Computed values

rev-vdW-DF2 on r²SCAN+rVV10 geometries predicts that one H2 molecule in Hf2Si2O5N2 with an amorphous structure (at one cell's bottleneck, in a ring of 3 Hf, 2 Si, 2 N and 3 O atoms, centred 1.61 Å from the nearest atom of the undisturbed glass, closest contact H to O 1.75 Å) (remark: not checked against measurements; a learned potential made the glass) has a gas permeation barrier, taken as the maximum insertion energy along the easiest path through the glass with respect to the free gas of 1.08 eV and a migration barrier from the lowest-energy site to the highest saddle point on the most favorable path through the glass of 1.10 eV.

PBEsol on HSE06 geometries predicts that the Li–Ge complex (Li_Al–Ge_Al) in 2H-aluminium nitride (charge +1, spin 1, about C1 symmetry, nucleus: Ge with 4 N at 1.82 to 1.89 Å, part of the defect, 5.01 Å from the atom with the most spin) (remark: the ground state is unsure; the isotropic part lacks core polarization) has an a_iso(⁷³Ge) of 0.56 MHz and a ⁷³Ge anisotropic hf coupling A_aniso (A∥ = A_iso + 2A_aniso) of -0.05 MHz.